| crystal | space group | case | method | remark | result |
|---|---|---|---|---|---|
| AlLaOSe₂ | C2/m, No. 12 | - | PBEsol | - | avg. distance from La to its 3 NNs 2.444 Å |
| InPd₆Sb | P6̄m2, No. 187 | neutral antimony-on-palladium antisite (site 2 of 2), 24 atoms/cell | r2SCAN | - | DOS within ~0.4 eV of E_F 0.434 states/eV per atom |
| Ca₂MnN₄W | Pmn2₁, No. 31 | - | r2SCAN | - | largest single-site spin moment (m_max) 3.998 μ_B |
| AsGaIn₂Sb₂ | P4̄m2, No. 115 | neutral gallium-on-indium antisite (site 1 of 2), vs. pure elements, 24 atoms/cell | HSE06 | doubtful: it includes the strain energy of another functional's geometry | formation energy E_f 0.01 eV |
| As₄Ca₃Pd₂ | C2/m, No. 12 | (110) facet, 8.1-Å-thick slab | LDA | - | DOS within ~0.2 eV of E_F 0.371 states/eV per atom |
| NPtZr₃ | Cmcm, No. 63 | (110) facet, 12.8-Å-thick slab | r2SCAN | - | electron work function 3.23 eV |
| ordered In₀.₈₇₅Al₀.₁₂₅P₀.₁₂₅As₀.₈₇₅ | Pmm2, No. 25 | neutral vacancy on the arsenic sublattice (site 2 of 7), 32 atoms/cell | HSE06 | - | theoretical largest E_g near the Fermi energy 0.466 eV; theoretical E_gap (HOMO-LUMO) 0.000 eV |
| ordered Al₀.₂₅Ga₀.₇₅P₀.₅As₀.₅ | I4/mmm, No. 139 | - | vdW-DF3-opt2 | doubtful: the cell and its end members may not have kept one structure | ΔE_mix vs. P4/mmm Al₂PAs and P4/mmm Ga₂PAs 8.381 meV atom⁻¹ |
| Zr3PdAu2Zn3 | P-62m | neutral H interstitial, 27-atom cell, from the pure elements | PET-OMAD-S (machine-learned potential) | - | formation energy E_f -0.10 eV |
| Ta2AlC MAX phase | P63/mmc | Hf substituting for Ta, 1 in 16 | r2SCAN | - | a-axis length 3.084 Å; cell parameter along the c axis 13.96 Å; average nearest-neighbor distance at the 3-coordinate dopant site 2.228 Å; lattice volume change on a per-atom basis 0.767 % |
| Pd₂Sc₃Zn₃ | P6̄2m, No. 189 | - | HISS+SOC | - | DOS within ~0.2 eV of E_F 0.433 states/eV per atom |
| NbReS2Te2 | Imm2 | (110) surface, 15.3 Å film | HSE06 | - | DOS within ~0.2 eV of E_F 0.276 states/eV per atom |
| D019 Fe₃Ga | - | platinum-for-iron substitution, with 8.33% platinum | PBEsol | - | DOS within ~0.4 eV of E_F 0.755 states/eV per atom; spin polarisation near the Fermi level -20.50 %; net spin magnetic moment per cell 24.56 μ_B; largest single-site spin moment (m_max) 2.334 μ_B |
| gallium tantalate | Pna2₁, No. 33 | (010) facet, 4.6-Å-thick slab | PET-MAD-S 1.6 (machine-learned potential) | - | γ_surf 1.75 J m⁻² |
| MgPd₂Y | P4/mmm, No. 123 | (110) facet, 4.8-Å-thick slab | r²SCAN+D3(BJ) | - | DOS within ~0.2 eV of E_F 0.547 states/eV per atom |
| HfO₄W | Cmmm, No. 65 | (100) facet, 13.5-Å-thick slab | OFR2 | - | DOS within ~0.2 eV of E_F 0.369 states/eV per atom |
| Al₂IrTi | I4̄m2, No. 119 | (100) facet, 9.7-Å-thick slab | r2SCAN | - | electron work function 4.38 eV |
| H₆IrNaRa | F4̄3m, No. 216 | - | PBEsol | - | VRH shear modulus G 10.26 GPa; Hill-averaged Young's modulus 28.03 GPa; elastic constant C11 59.03 GPa; elastic constant C12 22.60 GPa; elastic constant C44 6.85 GPa |
| Al₃Zn | C2/m, No. 12 | - | r2SCAN | - | lowest ω_opt(Γ) (< 0 if imaginary) 89.67 cm^-1 |
| C₇Mo₃Nb₂W₂ | P3m1, No. 156 | phosphorus-for-carbon substitution (site 1 of 7), with 4.76% phosphorus | r²SCAN+SOC | - | DOS within ~0.4 eV of E_F 0.325 states/eV per atom |
| CoCu4 | R-3m | - | PBEsol | - | bulk elastic modulus 181 GPa |
| MgCd2ZnO4 | P3m1 | neutral Cd vacancy (site 3 of 4), 48-atom cell | HLE16 | doubtful: the moment doesn't fit the electron count, so bands are partly filled on this k-mesh | net spin magnetic moment per cell 1.767 μ_B; largest single-site spin moment (m_max) 0.471 μ_B |
| ScPdAuZn | F-43m | neutral Pd-on-Zn antisite, 32-atom cell, from the pure elements | r²SCAN+SOC | - | formation energy E_f -0.09 eV |
| Cu₂InPd₈ | C2/m, No. 12 | (100) facet, 19.8-Å-thick slab | SOGGA | - | electron work function 4.82 eV |
| calcium nitride hydride | R3̄m, No. 166 | (112̄0) facet, 7.1-Å-thick slab | HSE06 | - | ionization energy 3.24 eV |
| Al₂GaP₃ | Cc, No. 9 | - | r²SCAN+D3(BJ) | doubtful: it includes the strain energy of another functional's geometry | ΔH_f -0.66 eV/atom |
| Ti4TaGe3 | I4/mcm | neutral Ta vacancy, 32-atom cell, from the pure elements | BEEF-vdW | doubtful: it includes the strain energy of another functional's geometry | formation energy E_f 1.71 eV |
| niobium oxide arsenate | P4/n, No. 85 | (100) facet, 9.9-Å-thick slab | HSE06 | - | EA 4.88 eV |
| CdCsGdSe₃ | Cmcm, No. 63 | neutral vacancy on the cadmium sublattice, 36 atoms/cell | PBEsol | - | mean outward relaxation of the nearest neighbours around the defect -0.257 Å; largest displacement of a host atom 0.326 Å |
| Mn2Fe5Co | I4mm | - | PET-OMat-S (machine-learned potential) | - | elastic constant C44 115.6 GPa; ν_VRH 0.270; aggregate compressional wave velocity V_P 5.757 km s⁻¹; shear sound speed (polycrystalline) 3.230 km s⁻¹; elastic Debye temperature θ_D 477.8 K |
| C₂N₃Nb₄V | P3m1, No. 156 | cobalt-for-vanadium substitution, substituted fraction x = 1/4 | LDA | doubtful | net spin magnetic moment per cell 0.165 μ_B |
| Ti2FeRh5B2 | P4/mbm | Pd substituting for Rh (14-fold site), 1 in 20 | r2SCAN | - | DOS within ~0.4 eV of E_F 0.641 states/eV per atom; largest single-site spin moment (m_max) 3.380 μ_B |